Simulation summary

tetragonal In2S2Te in I41md by DFT-PBEsol => theoretical band-gap energy 1.54 eV